1. BaCu2GeSe2S2 [P3121]: hybrid DFT (HSE06) computed smallest valence-to-conduction band separation at the same k-point 2.04 eV, computed SOC-corrected band gap 2.00 eV, ρ_calc 4.91 g/cm3, energy relative to competing phases 9 meV atom⁻¹
2. NaSiSe2 [P-1]: hybrid DFT (HSE06) computed smallest valence-to-conduction band separation at the same k-point 2.54 eV, computed SOC-corrected band gap 2.52 eV